crystal; symmetry; theory; formation energy [eV per atom]; lab value
AlBS₃; Cc; r2SCAN; -0.77; -
CsCuGeTe₃; C222₁; r²SCAN+rVV10; -0.42; -
ThCuSiTe; P4/nmm; r2SCAN; -0.44; -
PrWN3; Pna21; r²SCANh; -1.12; -
TaIr₆InB; F4̄3m; r2SCAN; -0.41; -
Ca₂NiPdO₆; C2/m; r2SCAN; -1.75; -
HfNbB₄; P6/mmm; r2SCAN; -0.93; -
monocalcium aluminate; P2₁/m; r2SCAN; -3.33; CaAl2O4 (P21/c): formation enthalpy -2323 kJ/mol (298 K)